CuIn₅Te₈ (P4̄2m, No. 111)
functional: r2SCAN+rVV10 shifted to the HSE06 gap
refractive index perpendicular to the c axis at 589 nm: 3.68
n (E ∥ c, λ = 589 nm): 3.97

Na₂Fe₃F₈ (C2/m, No. 12)
functional: r2SCAN+U shifted to the HSE06 gap
index of refraction for 589 nm light polarized perpendicular to the bc-plane: 1.44
n (E ∥ c, λ = 589 nm): 1.46
refractive index along the b axis at 589 nm: 1.47

C₉H₈N₂O₇ (Fdd2, No. 43)
functional: r2SCAN+rVV10 shifted to the HSE06 gap
index of refraction for a-polarized light (589 nm): 1.67
refractive index along the b axis at 589 nm: 1.72
n (E ∥ c, λ = 589 nm): 1.60

C₁₄H₂₂Cl₄N₄ (P1̄, No. 2)
functional: r2SCAN+rVV10 shifted to the HSE06 gap
refractive index n for 589 nm light polarised at 48° to the c axis: 1.59
refractive index for 589 nm light polarised at an angle of 47° to the b-axis: 1.81
refractive index n for 589 nm light polarised at 43° to the c axis: 1.83